r²SCAN+rVV10 gives rock-salt gadolinium(III) nitride a crystal density of 9.33 g/cc, an E_hull (compound itself excluded from the hull) of -509 meV atom⁻¹, a cohesive energy of 6.41 eV/atom and a density of states at the Fermi level of 0.03 per eV per atom. In experiments on it, the density is 9.14 g/cm³ (cubic).

r2SCAN predicts that ScGa3N4 [Cm] has a crystal density of 5.31 g/cc, an E_hull (compound itself excluded from the hull) of 135 meV atom⁻¹ and a cohesive energy of 4.86 eV/atom.

r2SCAN predicts that Sr3CoSn5 [Cmcm, No. 63] (spin-unpolarized) has a crystal density of 5.83 g/cc, a cohesive energy of 3.31 eV/atom and a density of states at the Fermi level of 0.253 per eV per atom.

r2SCAN gives hexagonal close-packed elemental magnesium a crystal density of 1.79 g/cc, a cohesive energy of 1.71 eV/atom and a density of states at the Fermi level of 0.365 per eV per atom. Experimentally, it has a density of 1.74 g/cm³ (hex) and a cohesive energy of 1.51 eV per atom (hexagonal).

r2SCAN predicts that Hf4TiC5 [I4/m, No. 87] has a crystal density of 11.31 g/cc, an E_hull (compound itself excluded from the hull) of 34 meV atom⁻¹, a cohesive energy of 7.85 eV/atom and a density of states at the Fermi level of 0.12 per eV per atom.

r2SCAN predicts that CaRu2As2 [I4/mmm, No. 139] has a crystal density of 7.19 g/cc, a cohesive energy of 4.82 eV/atom and a density of states at the Fermi level of 0.268 per eV per atom.

r2SCAN predicts that Mg3Pt2Ga [Fd-3m, No. 227] has a crystal density of 8.53 g/cc, an E_hull (compound itself excluded from the hull) of 8 meV atom⁻¹, a cohesive energy of 3.99 eV/atom and a density of states at the Fermi level of 0.36 per eV per atom.

r2SCAN gives PaVB4 [Cmmm, No. 65] a crystal density of 8.76 g/cc, an E_hull (compound itself excluded from the hull) of -34 meV atom⁻¹, a cohesive energy of 6.72 eV/atom and a density of states at the Fermi level of 0.35 per eV per atom.

r²SCAN+rVV10 predicts that Sb16Se21S3 [P-1] has a crystal density of 5.58 g/cc, an E_hull (compound itself excluded from the hull) of 2 meV atom⁻¹ and a cohesive energy of 3.06 eV/atom.

HSEsol predicts that Sc16InGe7Se32 [P-43m, No. 215] has a crystal density of 4.58 g/cc and an E_hull (compound itself excluded from the hull) of 97 meV atom⁻¹.

r2SCAN gives Sc5Pd3 [P63/mcm, No. 193] a crystal density of 5.75 g/cc, an E_hull (compound itself excluded from the hull) of 35 meV atom⁻¹, a cohesive energy of 4.74 eV/atom and a density of states at the Fermi level of 0.86 per eV per atom.

r²SCAN+rVV10 predicts that Ni2Te4Br [C2/m, No. 12] has a crystal density of 7.01 g/cc, a cohesive energy of 3.27 eV/atom and a density of states at the Fermi level of 0.423 per eV per atom.